Calculated properties

Au1 Pd2 Si4 (R$\bar{3}$m), Si$_\text{Au}^{×}$, 28-atom cell
functional: TPSS
density of states within about 0.4 eV of the Fermi level: 0.316 states/eV per atom